Calculated properties

SrMg2Sb2O8 (R-3)
functional: r2SCAN+D3(BJ)
m_e*: 0.38 m0